Formula & Symmetry & System & Theory & Remark & Result & measured \\
\hline
hexagonal hafnium tantalum niobium nitride HfTa2NbN4 & P-6m2 & Hf-site Zr, 1 in 4 & GGA-PBEsol & - & near-Fermi-level density of states (DOS, window half-width ≈ 0.4 eV) 0.234 states/eV per atom & - \\
monoclinic ordered W0.25Mo0.75S2 & Pm & 2D form, 1 layer & HSE06@PBE & - & ionization potential (IP) 6.0 eV & - \\
orthorhombic hafnium tantalum carbide HfTa2C3 & Immm & (001) face, 4.8 Å film & GGA-PBEsol & - & work function φ 4.4 eV & - \\
BaHgPb & C2/m & - & GGA-PBE & doubtful & near-Fermi-level density of states (DOS, window half-width ≈ 0.2 eV) 0.240 states/eV per atom & - \\
cubic palladium selenide PdSe2 & Pa-3 & (100) face, 6.2 Å film & GGA-PBEsol & - & average nearest-neighbor distance ⟨dNN⟩ 2.465 Å; film thickness t from the outermost nuclear positions 4.627 Å; shortest interatomic distance d_min 2.440 Å & - \\
orthorhombic tin oxide SnO & Pmn21 & 2D form, 4 layers & r2SCAN+rVV10 & - & ionization potential (IP) 5.2 eV & SnO (P4/nmm): ionisation energy = 4.65 eV (film, p-type, measured in air, photoelectron spectroscopy in air) \\
trigonal SiSSe & P3m1 & 2D form, 1 layer & HSE06 & - & calculated VBM–CBM gap 1.4 eV & - \\
TlSe-type InTlSe2 & - & (101) face, 7.8 Å film & PET-OMat-S (machine-learned potential) & - & γ_surf 0.3 J m⁻² & - \\
CsCl-type RuTi & - & (110) face, 6.5 Å film & r²SCAN & - & work function φ 4.6 eV & - \\
tetragonal molybdenum arsenide Mo5As4 & I4/m & (110) face, 20.3 Å film & PET-OMat-S (machine-learned potential) & - & γ_surf 0.8 J m⁻² & - \\
CdSnO3 & R32 & neutral O vacancy (4-fold site), 30-atom cell, from the pure elements & GGA-PBE & doubtful: it includes the strain energy of another functional's geometry & defect formation energy 2.9 eV & - \\
orthorhombic tungsten tin telluride WSnTe4 & Imma & (110) face, 8.4 Å film & r²SCAN & - & γ_surf 0.1 J m⁻² & - \\
CaCd2As2 & P-3m1 & (11-20) surface, 8.9 Å film & PBE0@PBE & - & ionization potential (IP) 4.9 eV & - \\
hexagonal tungsten sulfide WS2 & P63/mmc & 2D form, 2 layers & LDA & - & energy of cleavage 0.2 J m⁻² & - \\
trigonal BiSrSbO6 & P312 & - & PBEsol+D3(BJ) & - & isotropic shear modulus μ (Hill approximation) 38.89 GPa; VRH Young's modulus 101.7 GPa; maximum phonon frequency at Γ (simulation cell) 609.3 cm⁻¹; Voigt-Reuss-Hill Poisson ratio ν_VRH 0.308; longitudinal wave speed cL in a polycrystal 4.754 km s⁻¹; S-wave velocity of the polycrystalline material 2.504 km s⁻¹ & - \\
monoclinic TiHfWNbO8 & Pm & - & r²SCAN & - & mean separation ⟨d⟩ between titanium and its 6 closest neighbors 1.986 Å; mean separation ⟨d⟩ between hafnium and its 6 closest neighbors 2.064 Å & - \\
3R-MoSSe & - & - & PET-MAD-S 1.6+D3(BJ) (machine-learned potential) & - & volume per atom 19 Å³/atom & - \\
AgSe & F-43m & (110) surface, 10.5 Å film & GGA-PBE & - & near-Fermi-level density of states (DOS, window half-width ≈ 0.2 eV) 0.957 states/eV per atom & - \\
orthorhombic ordered Sn0.5Si0.5O2 & Cmmm & O-site N (4-fold site), under +3% of biaxial strain in the (010) plane ({110} on the underlying tetragonal axes), 3.12% N & GGA-PBE & - & total magnetization of the cell 1 Bohr magnetons; maximum site-projected spin moment 0.583 Bohr magnetons & - \\
ReSSe & P-3m1 & sheet, 2 layers & PBE+D3(BJ) & - & near-Fermi-level density of states (DOS, window half-width ≈ 0.2 eV) 0.620 states/eV per atom & - \\
Y2VPO8 & I-4m2 & - & LDA & - & E_form -3.3 eV/atom & - \\
orthorhombic aluminum gallium phosphide AlGa2P3 & Cmc21 & - & GGA-PBE & - & volumetric mass density 3.442 g/cc; average nearest-neighbor distance ⟨dNN⟩ 2.379 Å; cell parameter a 11.65 Å; cell parameter along the b axis 6.723 Å; c-axis lattice parameter 6.391 Å; mean separation ⟨d⟩ between gallium and its 4 closest neighbors 2.386 Å & - \\
rhombohedral ZnCdSSe & R3m & (11-20) face, 6.0 Å film & GGA-PBE & doubtful: it includes the strain energy of another functional's geometry & γ_surf 0.3 J m⁻² & - \\
rhombohedral Sn2AsI & R-3m & - & PET-MAD-S 1.6 (machine-learned potential) & without LO-TO splitting & highest Γ-point phonon frequency 138 cm⁻¹ & - \\